Calculated properties

At the r²SCAN level, CaZn2N2 (P-3m1) shows a ρ of 5.39 g/cm^3, an energy above the lowest-energy combination of other phases of -95 meV per atom and a cohesion energy of 3.47 eV atom⁻¹. According to r²SCAN, ZnH2O (#62) has a ρ of 3.49 g/cm^3, an energy above the lowest-energy combination of other phases of 86 meV per atom and a cohesion energy of 2.98 eV atom⁻¹.